{"compound": "gas-phase ligand exchange Ti(CH3)2Cp2 + Zn(C2H5)2 → Ti(C2H5)(CH3)Cp2 + Zn(C2H5)(CH3)", "method": "PBE0-D3(BJ)//ωB97X-D3(BJ)", "remark": "not checked against measurements", "298 K reaction enthalpy [kJ/mol]": -6.9}
{"compound": "gas-phase reaction CoCp(CO) + Si(OH)3(Si(OH)3) → Co(Si(OH)3)2Cp(CO)", "system": "second reactant: a molecular model of an oxygen vacancy, which is an Si-Si bond; surface modeled: silica", "method": "ωB97M-V//ωB97X-D3(BJ)", "remark": "not checked against measurements", "298 K reaction enthalpy [kJ/mol]": -164.4, "Gibbs free energy of reaction at 100 °C and 1 bar [kJ/mol]": -77.4, "Gibbs free energy of reaction at 200 °C and 1 bar [kJ/mol]": -54.0, "Gibbs free energy of reaction at 300 °C and 1 bar [kJ/mol]": -30.8, "Gibbs free energy of reaction at 400 °C and 1 bar [kJ/mol]": -7.6}
{"compound": "protolytic elimination of HF from Ta(NH2)2F3 + NH3 to form Ta(NH2)3F2 in the gas phase", "method": "r2SCAN-D4//ωB97X-D3(BJ)", "remark": "the same calculation in ωB97M-V missed its lab check on transition metals' reaction enthalpies", "298 K reaction enthalpy [kJ/mol]": 98.0}
{"compound": "the gas-phase silylation Pt(MeCp)(CH3)3 + Si2Cl6 → Pt(SiCl3)(MeCp)(CH3)2 + SiCl3CH3", "method": "r2SCAN-D4//ωB97X-D3(BJ)", "remark": "not checked against measurements", "298 K reaction enthalpy [kJ/mol]": -168.4}